Computed values

| Compound | Symmetry | Case | Functional | Result |
|---|---|---|---|---|
| marcasite-type OsTe2 | - | at 600 K | r2SCAN meta-GGA | lattice heat conductivity 15 W/m·K; lattice contribution to thermal conductivity in the isotopically pure limit 15 W/m·K; κL at 100 nm grain size 9.5 W/m·K; lattice component of thermal diffusivity 8.3 mm²/s; heat capacity at constant volume (Cv) 1.76 MJ/(m³ K); heat-capacity-weighted anharmonic linewidth-to-frequency ratio in percent 0.38 |
| MgZnF4 | Pnc2 | - | r2SCAN meta-GGA | upper-bound estimate of the polarization reversal barrier Eb 84.9 meV per atom; upper bound to the double-well depth of the polar distortion 84.9 meV per atom; intrinsic coercive field Ec (upper bound) 1176 MV/cm; excess energy of the non-polar reference phase over the polar crystal 84.9 meV per atom |
| DyPdIn | P-62m | - | r2SCAN meta-GGA | superconducting gap Δ neglecting 4f magnetic moments 0.69 meV; relative width of the SC gap distribution (4f moments ignored) 40 %; superconducting penetration depth λL (4f moments omitted) 70 nm; coherence length ξ neglecting 4f moments 58 nm; electronic specific heat coefficient γ including electron-phonon enhancement 13 mJ/(K² mol of formula units); N_↑(EF) + N_↓(EF) 0.97 per eV per atom |
| CsH2AsO4 | Fdd2 | electrons | HSE06 with spin–orbit coupling | Seebeck coefficient S at T = 900 K and doping concentration 1e+18 cm⁻³ -545 μV K⁻¹; Seebeck coefficient S at T = 900 K and doping concentration 1e+19 cm⁻³ -348 μV K⁻¹; Seebeck coefficient S at T = 900 K and doping concentration 1e+20 cm⁻³ -165 μV K⁻¹ |